According to HSE06, a Zn atom occupying an Al lattice site paired with an Al vacancy in corundum (alumina) (charge -2, spin 1, about C1 symmetry, nucleus: Al with 6 O at 1.83 to 1.96 Å, 4.66 Å from the atom with the most spin) (remark: the isotropic part lacks core polarization) has a ²⁷Al principal hyperfine constant A<sub>ii</sub> (smallest in magnitude) of -8.84 MHz, an intermediate-magnitude principal component of A(²⁷Al) of -10.7 MHz and a principal ²⁷Al hyperfine coupling of largest magnitude of -10.9 MHz.

According to HSE06, a Mn atom occupying an Al lattice site in aluminum nitride (charge -1, spin 5/2, about C3v symmetry, nucleus: Al with 4 N at 1.84 to 1.91 Å, 3.12 Å from the atom with the most spin, mean of 6 alike) (remark: the isotropic part lacks core polarization) has a ²⁷Al principal hyperfine constant A<sub>ii</sub> (smallest in magnitude) of 1.98 MHz, an intermediate-magnitude principal component of A(²⁷Al) of 2.27 MHz and a principal ²⁷Al hyperfine coupling of largest magnitude of 3.91 MHz.